cobalt nickel silicide (Co3Ni2Si5) (P4/mmm, #123), (110)-oriented surface, film 7.9 angstroms in thickness by DFT-PBEsol → vacuum work function 4.81 eV
scandium iron carbide (ScFeC2) (P4/nmm, #129), (100)-oriented surface, film 6.6 angstroms in thickness by DFT-HSE06 (remark: doubtful: the k-mesh, or the interpolation on it, may be too coarse) → vacuum work function 3.45 eV
S1 Se5 Sn6 (C2/m, #12), (010)-oriented surface, film 6.3 angstroms in thickness by DFT-PBEsol → vacuum work function 4.29 eV
Ge2 O1 Sc4 (I4/mmm, #139), (100)-oriented surface, film 6.2 angstroms in thickness by DFT-r2SCAN → vacuum work function 3.43 eV
pyrite-type GeN2 (Pa-3), (110) surface, 8.3 Å film by TPSS → vacuum work function 4.98 eV
niobium tungsten palladium silicide (NbWPd2Si2) (P2_1/m, #11), (010)-oriented surface, film 3.7 angstroms in thickness by vdW-DF-cx → vacuum work function 4.63 eV
Ni-Sn compound Ni3Sn (P6_3/mmc, #194), (0001)-oriented surface, film 4.2 angstroms in thickness by DFT-PBEsol → vacuum work function 4.75 eV
Ta3W2Mo3 (Immm), (100) surface, 4.8 Å film by BLYP → vacuum work function 2.85 eV
HfMoN2 (P-6m2), (11-20) surface, 8.8 Å film by DFT-r2SCAN → vacuum work function 4.11 eV
TaPd2 (Immm), (010) surface, 3.8 Å film by DFT-PBEsol → vacuum work function 5.16 eV
C1 Hf1 S1 Zr1 (R3m, #160), (11-20)-oriented surface, film 8.4 angstroms in thickness by r2SCAN+rVV10 → vacuum work function 3.57 eV
nickel indium tin antimonide (Ni6In2SnSb) (P-6m2, #187), (11-20)-oriented surface, film 6.2 angstroms in thickness by DFT (LDA) → vacuum work function 4.78 eV
Ru-Rh-Al compound Ru3RhAl4 (I4/mmm, #139), (100)-oriented surface, film 8.4 angstroms in thickness by DFT-HSE06 → vacuum work function 4.82 eV
Sr2PtZn (P21/m), (010) surface, 6.6 Å film by DFT-r2SCAN → vacuum work function 2.76 eV
CoCu4, (0001) film, about 10 Å thick ({111} on the underlying cubic axes), with Fe for the outermost Cu by rVV10+SOC → vacuum work function 5.47 eV
niobium nickel silicide (NbNiSi) (P4/nmm, #129), (100)-oriented surface, film 8.8 angstroms in thickness by r2SCAN+rVV10 → vacuum work function 4.45 eV